Computed values

According to HISS + transition-state theory with a kT/h prefactor, a host O atom near the interface of SiO2 on Si(110) (0.7 Å into the amorphous SiO2 from interface 1, total charge +1, reaction: H in a bond of the channel → H on the interface's O) (remark: one path at one site in one model; not checked against measurements) has a log10 of the zero-point-corrected reverse rate per second (at 125 °C) of -5.5 and a log10 of the zero-point-corrected reverse rate per second (at 400 °C) of 2.3.